SnCoZr4 in P4/mcc was studied in r2SCAN meta-GGA, where its ⟨V_Bader⟩(Zr) equals 19.2 Å³, its ⟨V_Bader⟩(Co) equals 20.8 Å³ and its ⟨V_Bader⟩(Sn) equals 27.7 Å³.
Within r2SCAN meta-GGA, Y2SnGe2 in P4/mbm is found to have a ⟨V_Bader⟩(Y) of 16.8 Å³, a ⟨V_Bader⟩(Sn) of 30.1 Å³ and a ⟨V_Bader⟩(Ge) of 26.2 Å³.
Within r2SCAN meta-GGA, RuMgB4 in Pbam is found to have a ⟨V_Bader⟩(Mg) of 5.2 Å³, a ⟨V_Bader⟩(Ru) of 14.3 Å³ and a ⟨V_Bader⟩(B) of 9.2 Å³.
Within r2SCAN+rVV10, C4H6Cl2CuN2O2 in Pc is found to have a ⟨V_Bader⟩(Cu) of 11.1 Å³, a ⟨V_Bader⟩(C) of 8.4 Å³, a ⟨V_Bader⟩(O) of 15.9 Å³, a ⟨V_Bader⟩(N) of 12.3 Å³, a ⟨V_Bader⟩(H) of 3.6 Å³ and a ⟨V_Bader⟩(Cl) of 28.5 Å³.
Sn2RuSc2 in C2/m was studied in r2SCAN meta-GGA, where its ⟨V_Bader⟩(Sc) equals 12.5 Å³, its ⟨V_Bader⟩(Ru) equals 25.3 Å³ and its ⟨V_Bader⟩(Sn) equals 28.5 Å³.
Within r2SCAN meta-GGA, AuPtPdFe in P4mm is found to have a ⟨V_Bader⟩(Fe) of 9.9 Å³, a ⟨V_Bader⟩(Pd) of 16.0 Å³, a ⟨V_Bader⟩(Pt) of 17.5 Å³ and a ⟨V_Bader⟩(Au) of 17.4 Å³.
BiLaSrBaO6 in Pc was studied in r2SCAN meta-GGA, where its ⟨V_Bader⟩(Ba) equals 23.8 Å³, its ⟨V_Bader⟩(Sr) equals 16.0 Å³, its ⟨V_Bader⟩(La) equals 19.6 Å³, its ⟨V_Bader⟩(Bi) equals 12.6 Å³ and its ⟨V_Bader⟩(O) equals 15.3 Å³.
PuYS3 in Pnma was studied in r2SCAN meta-GGA, where its ⟨V_Bader⟩(Y) equals 14.4 Å³, its ⟨V_Bader⟩(Pu) equals 19.6 Å³ and its ⟨V_Bader⟩(S) equals 25.7 Å³.
Bi2CuPt7Sb2 in I4/mmm was studied in r2SCAN meta-GGA, where its ⟨V_Bader⟩(Pt) equals 20.2 Å³, its ⟨V_Bader⟩(Cu) equals 10.3 Å³, its ⟨V_Bader⟩(Bi) equals 24.2 Å³ and its ⟨V_Bader⟩(Sb) equals 23.6 Å³.
Within r2SCAN+U, MnAlO5P in P2_1/c is found to have a ⟨V_Bader⟩(Mn) of 11.3 Å³, a ⟨V_Bader⟩(Al) of 3.5 Å³, a ⟨V_Bader⟩(P) of 2.7 Å³ and a ⟨V_Bader⟩(O) of 16.5 Å³.
Ti2PtSi2 in C2/m was studied in r2SCAN meta-GGA, where its ⟨V_Bader⟩(Ti) equals 10.8 Å³, its ⟨V_Bader⟩(Pt) equals 22.2 Å³ and its ⟨V_Bader⟩(Si) equals 15.8 Å³.
Within r2SCAN meta-GGA, SnNi15Hf4 in P4/mmm is found to have a ⟨V_Bader⟩(Hf) of 11.9 Å³, a ⟨V_Bader⟩(Ni) of 12.6 Å³ and a ⟨V_Bader⟩(Sn) of 14.9 Å³.
Within r2SCAN meta-GGA, Ra2MgB2O6 in R-3m is found to have a ⟨V_Bader⟩(Ra) of 24.6 Å³, a ⟨V_Bader⟩(Mg) of 4.9 Å³, a ⟨V_Bader⟩(B) of 1.6 Å³ and a ⟨V_Bader⟩(O) of 14.7 Å³.
Within r2SCAN meta-GGA, Ni3Fe in C2/m is found to have a ⟨V_Bader⟩(Fe) of 10.4 Å³ and a ⟨V_Bader⟩(Ni) of 11.0 Å³.
WSc2Si2 in P4/mbm was studied in r2SCAN meta-GGA, where its ⟨V_Bader⟩(Sc) equals 10.6 Å³, its ⟨V_Bader⟩(W) equals 23.4 Å³ and its ⟨V_Bader⟩(Si) equals 20.4 Å³.
Zn8Cu2Ir in Immm was studied in r2SCAN meta-GGA, where its ⟨V_Bader⟩(Ir) equals 20.1 Å³, its ⟨V_Bader⟩(Cu) equals 13.5 Å³ and its ⟨V_Bader⟩(Zn) equals 12.9 Å³.
PbGe3Br8 in R-3m was studied in r2SCAN+rVV10, where its ⟨V_Bader⟩(Pb) equals 24.4 Å³, its ⟨V_Bader⟩(Ge) equals 17.9 Å³ and its ⟨V_Bader⟩(Br) equals 36.1 Å³.
Within r2SCAN meta-GGA, Pt6NbTi in P4/mmm is found to have a ⟨V_Bader⟩(Ti) of 9.0 Å³, a ⟨V_Bader⟩(Nb) of 11.7 Å³ and a ⟨V_Bader⟩(Pt) of 17.1 Å³.
C15H24CrN3 in R3 was studied in r2SCAN+rVV10, where its ⟨V_Bader⟩(N) equals 8.5 Å³, its ⟨V_Bader⟩(H) equals 6.2 Å³, its ⟨V_Bader⟩(Cr) equals 8.5 Å³ and its ⟨V_Bader⟩(C) equals 11.5 Å³.
Within r2SCAN+rVV10, La8Ge3Te4S in R-3m is found to have a ⟨V_Bader⟩(La) of 24.2 Å³, a ⟨V_Bader⟩(Ge) of 37.0 Å³, a ⟨V_Bader⟩(Te) of 42.7 Å³ and a ⟨V_Bader⟩(S) of 31.6 Å³.
Within r2SCAN meta-GGA, CuRh2Zr in Fm-3m is found to have a ⟨V_Bader⟩(Zr) of 12.1 Å³, a ⟨V_Bader⟩(Rh) of 17.9 Å³ and a ⟨V_Bader⟩(Cu) of 12.2 Å³.
Hg2RbF8 in P-1 was studied in r2SCAN meta-GGA, where its ⟨V_Bader⟩(Rb) equals 26.3 Å³, its ⟨V_Bader⟩(Hg) equals 15.6 Å³ and its ⟨V_Bader⟩(F) equals 14.6 Å³.
ScYO2S in P4mm was studied in r2SCAN meta-GGA, where its ⟨V_Bader⟩(Y) equals 13.6 Å³, its ⟨V_Bader⟩(Sc) equals 9.5 Å³, its ⟨V_Bader⟩(O) equals 14.3 Å³ and its ⟨V_Bader⟩(S) equals 33.4 Å³.
C18H16N2S4 in P2_1/c was studied in r2SCAN+rVV10, where its ⟨V_Bader⟩(C) equals 9.9 Å³, its ⟨V_Bader⟩(H) equals 6.3 Å³, its ⟨V_Bader⟩(N) equals 14.7 Å³ and its ⟨V_Bader⟩(S) equals 24.7 Å³.
Within r2SCAN meta-GGA, ScMn4Al8 in I4/mmm is found to have a ⟨V_Bader⟩(Sc) of 12.0 Å³, a ⟨V_Bader⟩(Mn) of 19.3 Å³ and a ⟨V_Bader⟩(Al) of 13.2 Å³.
Within r2SCAN meta-GGA, Ga4Pt3RhCa2 in P-4m2 is found to have a ⟨V_Bader⟩(Ca) of 13.6 Å³, a ⟨V_Bader⟩(Rh) of 20.6 Å³, a ⟨V_Bader⟩(Pt) of 26.4 Å³ and a ⟨V_Bader⟩(Ga) of 14.6 Å³.
Sn2PtSc2 in C2/m was studied in r2SCAN meta-GGA, where its ⟨V_Bader⟩(Sc) equals 12.5 Å³, its ⟨V_Bader⟩(Pt) equals 27.6 Å³ and its ⟨V_Bader⟩(Sn) equals 27.8 Å³.
Zn3NiY3 in Imm2 was studied in r2SCAN meta-GGA, where its ⟨V_Bader⟩(Y) equals 17.9 Å³, its ⟨V_Bader⟩(Ni) equals 20.7 Å³ and its ⟨V_Bader⟩(Zn) equals 25.0 Å³.
Na2Mo2O7 in Cmce was studied in r2SCAN meta-GGA, where its ⟨V_Bader⟩(Na) equals 8.7 Å³, its ⟨V_Bader⟩(Mo) equals 10.2 Å³ and its ⟨V_Bader⟩(O) equals 16.9 Å³.
Ba5P8 in C2/m was studied in r2SCAN+rVV10, where its ⟨V_Bader⟩(Ba) equals 28.8 Å³ and its ⟨V_Bader⟩(P) equals 30.0 Å³.
C3H9Cl3N2Si in P2_1/c was studied in r2SCAN+rVV10, where its ⟨V_Bader⟩(N) equals 11.2 Å³, its ⟨V_Bader⟩(H) equals 6.7 Å³, its ⟨V_Bader⟩(Si) equals 4.0 Å³, its ⟨V_Bader⟩(C) equals 9.2 Å³ and its ⟨V_Bader⟩(Cl) equals 32.4 Å³.
Au4LaSi2 in Cmmm was studied in r2SCAN meta-GGA, where its ⟨V_Bader⟩(La) equals 20.6 Å³, its ⟨V_Bader⟩(Au) equals 21.0 Å³ and its ⟨V_Bader⟩(Si) equals 14.6 Å³.